Computed values

formula  symmetry  system  method  mean density of states in a window of roughly ±0.2 eV centred on EF [states/eV per atom]
SnGe  P-6m2  -3% uniaxial strain along [0001], other dimensions held  HSE06  0.020